DFT results

CaYRuH6 (space group F-43m) | r2SCAN | modulus of elasticity in shear: 43 GPa | modulus of elasticity: 109 GPa
europium hafnium fluoride EuHfF7 (space group P2_1), (001) surface plane | r2SCAN+rVV10 | surface formation energy: 0.38 J m-2
kesterite Ag2ZnGeS4 (space group I-4) | r2SCAN | modulus of elasticity in shear: 19 GPa | modulus of elasticity: 51 GPa
barium silver scandium oxide Ba2AgScO4 (space group P4/mmm) | r2SCAN | E_form: -2.71 eV per atom